First-principles data

Q: What does PBEsol give for TiPtCoCu [P21/m] (remark: doubtful: the cell and its end members may not have kept one structure)?
A: The E_mix (ref. TiPtCu2 and TiPtCo2, both P21/m) is 10.99 meV/atom.